DFT results

SrSnV2O8 (C2/c) by r2SCAN -> electron DOS mass m_de 6.4 m_e, 300 K effective density of conduction-band states N_C 4e+20 cm⁻³, spacing of the two lowest CBs 0.00 eV, effective mass (holes) 3.7 m_e, hole DOS mass m_dh 5.3 m_e, effective density of states for holes at T = 300 K 3.1e+20 cm⁻³